First-principles data

Q: What does ωB97M-V//r2SCAN+rVV10 with a CCSD(T) cluster correction give for the ligand transfer O* + GeF4 → O-GeF3* + F*, which hands F to a top Si atom (originally bonded to 4 O) on a-SiO2, 1.4 free OH per square nanometre (1.45 nm^2 surface supercell) (remark: not checked against measurements; a higher saddle may lie on the way; one patch of a glass that a learned potential made; the saddle covers only a later part of the step; the site is in a strained three-membered ring; the surface is metastable, as it has a lower form)?
A: The energy barrier from the adsorbed state is 0.66 eV, the transition state energy with respect to the separated reactants is 0.13 eV and the effective activation energy E_a,eff (largest uphill climb from any state to a later one) is 0.66 eV.